DFT results

## monoclinic C6H9GaF3NO (#14)
rVV10 results
remark: without LO-TO splitting
highest optical phonon frequency at Γ: 3493 1/cm

## cubic WRe4Al (#216)
HSE06 hybrid DFT results
remark: without LO-TO splitting
highest optical phonon frequency at Γ: 300 1/cm

## triclinic C18H14O2S2 (#2), 2 GPa
r2SCAN+D3(BJ) results
remark: without LO-TO splitting
highest optical phonon frequency at Γ: 3223 1/cm

## orthorhombic Ti5In3 (#65)
DFT (PBEsol) results
remark: without LO-TO splitting
highest optical phonon frequency at Γ: 265 1/cm